Simulation summary

With r2SCAN-D4//ωB97X-D3(BJ), we obtain for the gas-phase dissociative ionization e⁻ + InMe3(SMe2) → InMe2(SMe2)⁺ + CH3 + 2 e⁻ (remark: not checked against measurements) a 0 K thermochemical threshold energy of 7.60 eV.

With ωB97M-V//ωB97X-D3(BJ), we obtain for electron-impact ion-pair formation from gas-phase MnH(CO)3 giving Mn(CO)3⁺ and H⁻ (remark: not checked against measurements; unsure, as CCSD(T) disagrees; a ground state's spin is unsure) a 0 K thermochemical threshold energy of 8.07 eV.

Calculations on dissociative electron attachment to gas-phase RhCl2(NH2) producing RhCl2⁻ and NH2 with ωB97M-V//ωB97X-D3(BJ) (remark: not checked against measurements; unsure, as CCSD(T) disagrees; a ground state's spin is unsure) yield a 0 K thermochemical threshold energy of -1.42 eV.

Calculations on the gas-phase dissociative ionization e⁻ + TiCl2(NEt2) → TiCl2 + NEt2⁺ (rearranged) + 2 e⁻ with PBE0-D3(BJ)//ωB97X-D3(BJ) (remark: not checked against measurements) yield a 0 K thermochemical threshold energy of 8.52 eV.

With B2GP-PLYP-D3(BJ)//ωB97X-D3(BJ), we obtain for the gas-phase dissociative electron attachment e⁻ + InCl(OtBu) → InCl + OtBu⁻ (remark: not checked against measurements) a 0 K thermochemical threshold energy of -0.63 eV.

With ωB97M-V//ωB97X-D3(BJ), we obtain for electron-impact production of Cl⁺ from gaseous ClO with neutral O and 2 free electrons in the final state (remark: not checked against measurements) a 0 K thermochemical threshold energy of 15.77 eV.

With B2GP-PLYP-D3(BJ)//ωB97X-D3(BJ), we obtain for the gas-phase ion-pair formation e⁻ + Si(OH)(OMe)3 → Si(OMe)3⁺ + OH⁻ + e⁻ (remark: not checked against measurements) a 0 K thermochemical threshold energy of 10.08 eV.

Calculations on the gas-phase dissociative ionization e⁻ + MoO2(NEtMe) → MoO(NEtMe) + O⁺ + 2 e⁻ with ωB97M-V//ωB97X-D3(BJ) (remark: not checked against measurements) yield a 0 K thermochemical threshold energy of 20.27 eV.

Calculations on the dissociative attachment process e + VOF2 → O⁻ + VF2 in the gas phase with PBE0-D3(BJ)//ωB97X-D3(BJ) (remark: not checked against measurements) yield a 0 K thermochemical threshold energy of 4.17 eV.

Calculations on the gas-phase dissociative electron attachment e⁻ + SiF(NH3) → Si(NH3) + F⁻ with B2GP-PLYP-D3(BJ)//ωB97X-D3(BJ) (remark: not checked against measurements) yield a 0 K thermochemical threshold energy of 2.51 eV.

Calculations on the gas-phase dissociative electron attachment e⁻ + Al(allyl)Me2 → AlMe2⁻ + allyl with r2SCAN-D4//ωB97X-D3(BJ) (remark: not checked against measurements) yield a 0 K thermochemical threshold energy of 1.96 eV.

With PBE0-D3(BJ)//ωB97X-D3(BJ), we obtain for dissociative electron ionisation of an isolated SbFBr molecule giving neutral SbF, Br⁺ and 2 outgoing electrons (remark: not checked against measurements) a 0 K thermochemical threshold energy of 14.60 eV.

With r2SCAN-D4//ωB97X-D3(BJ), we obtain for dissociative electron ionisation of an isolated ZrHF3 molecule giving neutral ZrF3, H⁺ and 2 outgoing electrons (remark: not checked against measurements) a 0 K thermochemical threshold energy of 16.65 eV.

Calculations on gas-phase CoCl2⁺ production via e⁻ + CoCl2(OH) → CoCl2⁺ + OH + 2e⁻ with PBE0-D3(BJ)//ωB97X-D3(BJ) (remark: not checked against measurements) yield a 0 K thermochemical threshold energy of 12.34 eV.

Calculations on the gas-phase dissociative ionization e⁻ + AlH2Me → AlHMe + H⁺ + 2 e⁻ with PBE0-D3(BJ)//ωB97X-D3(BJ) (remark: not checked against measurements) yield a 0 K thermochemical threshold energy of 17.03 eV.

Calculations on the gas-phase dissociative ionization e⁻ + MgCl(OiPr) → MgCl + OiPr⁺ (rearranged) + 2 e⁻ with r2SCAN-D4//ωB97X-D3(BJ) (remark: not checked against measurements) yield a 0 K thermochemical threshold energy of 9.53 eV.

With ωB97M-V//ωB97X-D3(BJ), we obtain for the gas-phase ion-pair formation e⁻ + Ir(acac)(CO)2 → Ir(CO)2⁺ + acac⁻ + e⁻ (acac: acetylacetonato) (remark: not checked against measurements; a ground state's spin is unsure) a 0 K thermochemical threshold energy of 10.13 eV.

Calculations on dissociative electron attachment to gas-phase ZnCl2(CO) yielding ZnCl(CO)⁻ + Cl with r2SCAN-D4//ωB97X-D3(BJ) (remark: not checked against measurements) yield a 0 K thermochemical threshold energy of 2.40 eV.

Calculations on the gas-phase dissociative electron attachment e⁻ + GeHMeCl → GeMeCl⁻ + H with PBE0-D3(BJ)//ωB97X-D3(BJ) (remark: not checked against measurements) yield a 0 K thermochemical threshold energy of 0.80 eV.

With CCSD(T)//ωB97X-D3(BJ), we obtain for the gas-phase electron-impact dissociative ionization e + AsFCl2 → AsFCl⁺ + Cl + 2e (remark: not checked against measurements) a 0 K thermochemical threshold energy of 12.07 eV.

With r2SCAN-D4//ωB97X-D3(BJ), we obtain for the gas-phase dissociative ionization e⁻ + GaH2(NHtBu) → GaH(NHtBu) + H⁺ + 2 e⁻ (remark: not checked against measurements) a 0 K thermochemical threshold energy of 16.95 eV.

With r2SCAN-D4//ωB97X-D3(BJ), we obtain for the gas-phase ion-pair formation e⁻ + GaH(NH2)2 → Ga(NH2)2⁺ + H⁻ + e⁻ (remark: not checked against measurements) a 0 K thermochemical threshold energy of 9.49 eV.

Calculations on the gas-phase dissociative ionization e⁻ + IrCp2 → IrCp + Cp⁺ + 2 e⁻ with r2SCAN-D4//ωB97X-D3(BJ) (remark: not checked against measurements) yield a 0 K thermochemical threshold energy of 12.62 eV.

With B2GP-PLYP-D3(BJ)//ωB97X-D3(BJ), we obtain for the gas-phase dissociative ionization e⁻ + SnMe3Ph → SnMe3⁺ + Ph + 2 e⁻ (remark: not checked against measurements) a 0 K thermochemical threshold energy of 9.79 eV.

Calculations on the gas-phase dissociative electron attachment e⁻ + ZnMe(OPh) → ZnMe + OPh⁻ with ωB97M-V//ωB97X-D3(BJ) (remark: not checked against measurements) yield a 0 K thermochemical threshold energy of 0.97 eV.

With PBE0-D3(BJ)//ωB97X-D3(BJ), we obtain for the gas-phase ion-pair formation e⁻ + HfEtCl3 → HfEtCl2⁺ (rearranged) + Cl⁻ + e⁻ (remark: not checked against measurements) a 0 K thermochemical threshold energy of 8.56 eV.

With B2GP-PLYP-D3(BJ)//ωB97X-D3(BJ), we obtain for the gas-phase dissociative ionization e⁻ + CdMe → Cd + CH3⁺ + 2 e⁻ (remark: not checked against measurements) a 0 K thermochemical threshold energy of 10.13 eV.

With r2SCAN-D4//ωB97X-D3(BJ), we obtain for the gas-phase dissociative ionization e⁻ + Ru(EtCp)Me(CO) → Ru(EtCp)Me + CO⁺ + 2 e⁻ (remark: not checked against measurements) a 0 K thermochemical threshold energy of 16.13 eV.

Calculations on the gas-phase dissociative electron attachment e⁻ + LaCl2(NEtMe) → LaCl(NEtMe) + Cl⁻ with PBE0-D3(BJ)//ωB97X-D3(BJ) (remark: not checked against measurements) yield a 0 K thermochemical threshold energy of 1.84 eV.

With ωB97M-V//ωB97X-D3(BJ), we obtain for the gas-phase ion-pair formation e⁻ + IrMeCl → IrMe⁺ + Cl⁻ + e⁻ (remark: not checked against measurements; a ground state's spin is unsure) a 0 K thermochemical threshold energy of 8.07 eV.

With r2SCAN-D4//ωB97X-D3(BJ), we obtain for the gas-phase ion-pair formation e⁻ + Ni(CO)3(NMe3) → Ni(CO)2(NMe3)⁻ + CO⁺ + e⁻ (remark: not checked against measurements; the double hybrid and the other functionals disagree) a 0 K thermochemical threshold energy of 15.04 eV.

Calculations on the gas-phase dissociative ionization e⁻ + n-C3F7I → CF3CFCF2I + F⁺ + 2 e⁻ (parent molecule: heptafluoro-1-iodopropane) with r2SCAN-D4//ωB97X-D3(BJ) yield a 0 K thermochemical threshold energy of 22.23 eV.